DFT results

Task: estimate the r²SCAN result for indium(III) phosphide (F4̄3m) (uniaxial tension along [100] superimposed on a constant hydrostatic pressure of 4 GPa, other stress components relaxed, stress and strain relative to the hydrostatic state) (remark: on a k-mesh that may miss the band edges).
Answer: calculated energy gap Eg at tensile strain ε = 0% 1.32 eV, calculated energy gap Eg at tensile strain ε = 1% 1.28 eV, calculated energy gap Eg at tensile strain ε = 2.5% 1.22 eV, calculated energy gap Eg at tensile strain ε = 5% 1.10 eV, calculated energy gap Eg at tensile strain ε = 7.5% 0.97 eV and calculated energy gap Eg at tensile strain ε = 10% 0.81 eV

Q: What does r²SCAN+rVV10 give for the reaction [C4H9S]* + MoO2Cl2 → Cl* + [C4H9S]MoO2Cl at a full inhibitor layer of butanethiol (bound by BuSH + OH* → C4H9S* + H2O; 2.7 per nm²) on amorphous TiO₂ with 4.1 OH per 100 Å² of surface (A = 1.46 nm² per cell) (remark: not checked against measurements; one patch of a glass that a learned potential made)?
A: The ΔE_rxn (separated reactants → separated products) is 0.10 eV.

Task: estimate the B2GP-PLYP-D3(BJ)//ωB97X-D3(BJ) result for the gas-phase dissociative electron attachment e⁻ + Ti(NEt2) → Ti + NEt2⁻ (remark: not checked against measurements; a ground state's spin is unsure; an electronic state is unsure).
Answer: 0 K thermochemical limit for the reaction 2.06 eV

Task: estimate the r²SCAN result for a Zn atom (bonded to 4 O; 3.69 Å from the defect) at an O vacancy holding one H (charge +1; as H on metal; the missing O was bonded to 2 In, 1 Ga and 1 Zn; nearest metals Ga at 1.8 Å, Zn at 2.2 Å, In at 2.6 Å, In at 2.8 Å and Ga at 3.3 Å) in InGaZnO₄ (amorphous, quench rate = 270 K/ps) (remark: such values missed their lab check; a learned potential made the glass).
Answer: C_Q(⁶⁷Zn) 25.0 MHz and ηQ 0.68

Task: estimate the transition-state theory on optB88-vdW//r²SCAN+rVV10 result for the reaction MoO2Cl2 → MoO2Cl* + Cl* at a full inhibitor layer of aniline (bound by aniline + OH* → C6H6N* + H2O; 4.2 per nm²) on amorphous HfO₂ with 6.7 OH per 100 Å² of surface (lateral cell area 1.19 nm², under 10 Pa of gas) (remark: not checked against measurements; an unconfirmed saddle; one patch of a glass that a learned potential made; with estimated vibrations).
Answer: log10 of the rate constant from the adsorbed state in s⁻¹ at 400 °C 1.5

Q: What does harmonic transition-state theory on rev-vdW-DF2 give for the reaction TiCp2* + H* → Ti(Cp)* + CpH* on Al-terminated Al3Ti(110) (remark: this method missed its lab check on barriers; a bond is so stretched that an adsorbate may be little more than its pieces; a lower path, on which other bonds change too, may exist; the barrier may be far too high, as the path may not begin at the reactant's lowest pose; the path may not begin at the reactant's pose; DFT didn't follow the whole path)?
A: The 200 °C forward rate constant per site at unit coverages, log10(k/s⁻¹) is 3.5, the 300 °C forward rate constant per site at unit coverages, log10(k/s⁻¹) is 5.1 and the 400 °C forward rate constant per site at unit coverages, log10(k/s⁻¹) is 6.2.

Q: What does ωB97M-V//r²SCAN+rVV10 give for SbEt3 adsorbed on α-cristobalite SiO2(101) with 4.9 single silanols per nm² (adsorbed as the whole molecule, 0.61 per square nanometre) (remark: the same calculation in r2SCAN+rVV10 missed its lab check)?
A: The adsorbate binding energy Eb (more negative = stronger binding) is -0.70 eV.

Q: What does r²SCAN+rVV10 give for one Ne atom on free-standing graphene with a divacancy (transition-state structure for through-plane transport)?
A: The membrane deformation energy is 1.54 eV and the total m_spin is 0.00 μB.

Q: What does r²SCAN+rVV10 give for the reaction AlCH3(g) → AlCH3* (adsorption of a growth species) on clean (112̄0) GaN (in-plane supercell area of 1.14 nm²) (remark: charges from the smooth valence density)?
A: The Bader charge of the adsorbed Al atom is 1.48 e and the Bader charge of the adsorbed C atom is -0.81 e.

Q: What does r²SCAN give for an In atom (with a share of the trapped electrons; neighbours O at 2.16, 2.17 and 2.25 Å; nearest metal In at 2.93 Å; 4.36 Å from the defect) at interstitial H (charge -1; as a hydroxyl; nearest metals Zn at 2.5 Å, In at 2.6 Å, In at 2.7 Å, Zn at 2.8 Å and In at 2.8 Å) in amorphous In-Zn oxide (In:Zn = 1:1) (remark: such values missed their lab check, which had only other elements; a learned potential made the glass; it may ionize in a larger cell; metals trap two of the electrons, and in HSE06 such forms are almost never as stable as charge +1; includes a lasting rearrangement of the glass)?
A: The quadrupole coupling constant C_Q of ¹¹⁵In is 231 MHz and the ηQ is 0.61.

Q: What does rev-vdW-DF2 give for one S atom replacing one Si atom 4.4 Å under the Si-terminated (112) face of WSi₂ in its tetragonal form (remark: this method missed its lab check on pure metals)?
A: The E_f(S_Si) referenced to H₂S(g) − H₂(g) and solid Si is 0.86 eV.

Task: estimate the HSE result for a vacancy on the boron sublattice in h-boron nitride (at the measured lattice, charge -1, spin 1, about D3h symmetry, nucleus: B with 3 N at 1.44 to 1.45 Å, 3.3 Å from the atom with the most spin, mean of 6 alike).
Answer: ¹¹B quadrupolar coupling constant CQ 3.73 MHz, quadrupolar asymmetry parameter ηQ 0.03 and N↑ − N↓ in the atom's Voronoi cell -0.001 electrons

Task: estimate the ωB97M-V/SMD//B3LYP-D4 result for the aqueous cleavage of the B-O bond of [B(OH)F2-OSiH3]⁻ (a cluster model of borosilicate glass) by water (3 further explicit waters, in pure water, dissociative path) (remark: this method missed its lab check; the change with temperature is unreliable; rough, as its top isn't a saddle).
Answer: Gibbs free energy barrier at 80 °C (largest rise from the reactants or any preceding minimum) 116.6 kJ/mol, log10 k (Eyring, per bond, k in s⁻¹, 80 °C, pure water) -4.4, Gibbs free energy barrier at 160 °C (largest rise from the reactants or any preceding minimum) 129.0 kJ/mol and log10 k (Eyring, per bond, k in s⁻¹, 160 °C, pure water) -2.6

Q: What does r²SCAN give for a Ga atom (bonded to 4 O; 3.73 Å from the defect) at interstitial H (charge +1; as a hydroxyl; nearest metals In at 2.4 Å, In at 2.8 Å, Zn at 2.8 Å, In at 2.8 Å and In at 2.9 Å) in amorphous indium gallium zinc oxide with an atomic ratio of In:Ga:Zn = 3:1:1 (remark: not checked against measurements; a learned potential made the glass; without the cell's charged background, about 0.2 eV higher per unit of positive charge; with the core hole its sign may differ)?
A: The initial-state Ga 1s core-level shift (CLS) from the mean Ga binding energy in the defect-free film is 0.29 eV and the Ga 1s binding energy shift in the initial-state approximation, relative to the same atom without the defect is -0.03 eV.

Task: estimate the optB88-vdW//rev-vdW-DF2 result for C36 TaZn2 (P63/mmc) (remark: not checked against measurements).
Answer: harmonic ΔG of formation at 200 °C -0.026 eV/atom, harmonic ΔG of formation at 300 °C -0.017 eV/atom and harmonic ΔG of formation at 400 °C -0.009 eV/atom

Q: What does LC-ωPBE-D3(BJ)/SMD//B3LYP-D4 give for the reaction HF + Si(OH)(OSiH₃)₃ → SiH₃(OH) + SiF(OH)(OSiH₃)₂ in aqueous solution (undissociated species, c = 1 mol/L, pure H2O as implicit solvent only) (remark: checked against only a few measurements; the continuum hydrates HF too weakly)?
A: The Gibbs free energy change for the reaction at 25 °C is -22.6 kJ/mol.

Q: What does HSE give for nickel substituting for strontium in cubic STO (Pm3̄m) (remark: this method missed its lab check on levels)?
A: The zero-phonon line energy E_ZPL for capture of an electron by the defect with charge +1 is 2.28 eV, the Franck–Condon relaxation energy on electron trapping by the +1 charge state is 1.03 eV, the avg. phonon energy (e⁻ capture at q = +1) is 83 meV, the classical energy barrier to non-radiative electron capture by the defect in charge state +1 is 0.38 eV, the luminescence peak if a centre of charge +1 captures an electron radiatively is 1.25 eV and the photoluminescence linewidth at 300 K for recombination of a conduction-band electron with the defect in charge state +1 is 0.72 eV.

Q: What does r²SCAN+rVV10 give for the reaction Al(HCOO)* + F* + HCOOH(g) → Al(HCOO)2* + HF(g) at a top Al atom (originally bonded to 3 F and 3 O) on surface-fluorinated α-Al₂O₃(0001), 10.2 F nm⁻² (restructured surface, 1.37 nm² supercell) (remark: not checked against measurements; the starting site has a lower form; the surface has many rebuilt forms, and lower ones may exist)?
A: The ΔE_rxn for the ligand-uptake step is -0.61 eV.

Task: estimate the PBE0-D3(BJ)//ωB97X-D3(BJ) result for the gas-phase dissociative ionization e⁻ + Sn(OH)(dmamp) → Sn(OH)⁺ + dmamp + 2 e⁻ (dmamp: 1-dimethylamino-2-methyl-2-propoxo) (remark: not checked against measurements).
Answer: 0 K thermochemical limit for the reaction 10.70 eV

Task: estimate the HISS result for a vacancy on the silicon sublattice in 4H-silicon carbide (quasi-cubic Si site, spin moment 2 μB in charge state -2 and 1 μB in charge state -3) (remark: such values missed their lab check).
Answer: Franck–Condon shift dFC in charge state -2, from the geometry of charge state -3 0.43 eV, Huang–Rhys factor on the q = -2 potential energy surface, starting from the q = -3 structure 5.7, effective phonon energy ħΩ in charge state -2, along the -2/-3 configuration coordinate 69 meV, Franck–Condon shift dFC in charge state -3, from the geometry of charge state -2 0.44 eV, Huang–Rhys factor on the q = -3 potential energy surface, starting from the q = -2 structure 5.6 and effective phonon energy ħΩ in charge state -3, along the -2/-3 configuration coordinate 72 meV

Task: estimate the ωB97X-D3(BJ) result for the gas-phase TS connecting the reactants MoOF₄ and C₆H₅OH with the products MoO(OC₆H₅)F₃ and HF (singlet path; second reactant: a molecular model of a phenolic hydroxyl; surface modeled: an oxidised carbon mask, or a resist).
Answer: magnitude of the imaginary vibrational frequency 699 cm^-1 and Hirshfeld charge of the first reactant fragment -0.08 e

Task: estimate the HSEsol result for scandium substituting for indium in bixbyite indium(III) oxide (lowest-energy configuration for each charge state) (remark: not checked against measurements).
Answer: lowest principal value of the force dipole tensor at defect charge q = 0 (positive when it dilates the crystal) -3.1 eV, intermediate eigenvalue of the elastic dipole tensor in charge state 0 (positive for lattice expansion) -2.9 eV and highest principal component of the elastic dipole tensor, P_max (charge state 0, positive for expansion of the host) -2.8 eV

Task: estimate the GGA-PBEsol result for B on the Si sublattice at the (101) twin in C54 TiSi₂ (areal solute density 1.24 atoms/nm², lattice parameters ordered a < b < c) (remark: not checked against measurements).
Answer: segregation energy at the most favorable site relative to the corresponding bulk TiSi₂ site, negative if segregating -0.72 eV

Task: estimate the GGA-PBEsol result for an ordered alloy with Sc on 1 of 2 Al sites in AlN (P63mc) (wurtzite structure, neutral AlScN2 cell of symmetry P3m1, Sc fills whole (0001) planes, in tension along [0001], other stresses relaxed).
Answer: σ_true at 15% tensile strain 24.9 GPa, σ_true at 17.5% tensile strain 28.1 GPa, σ_true at 20% tensile strain 29.8 GPa, σ_true at 21.2% tensile strain 29.9 GPa, σ_true at 22.5% tensile strain 29.7 GPa and σ_true at 25% tensile strain 27.9 GPa